First-principles data

| formula | case | functional | result |
|---|---|---|---|
| reaction Ru(cymene)* → Ru(cyclo[C(C(CH3)2)CHCHC(CH3)CHCH])* + H* on Ru(10-11) | cymene: p-cymene | rev-vdW-DF2 | C-H bond length in the transition state (breaking bond) 1.57 angstrom; rigid-slab imaginary frequency at the first-order saddle point, given as a positive number 949 1/cm; net Bader charge of the adsorbate at the transition state 0.07 e; ZPE(TS) − ZPE(reactant state) -0.16 eV |
| reaction Mo(Cp)* + O* → Mo(cyclo[CCHCHCHCH])* + OH* on Mo(111) | - | rev-vdW-DF2 | C-H bond length in the transition state (breaking bond) 1.58 angstrom; d$_{TS}$(H-O), forming bond 1.18 angstrom; rigid-slab imaginary frequency at the first-order saddle point, given as a positive number 1274 1/cm; net Bader charge of the adsorbate at the transition state -1.08 e; ZPE(TS) − ZPE(reactant state) -0.15 eV |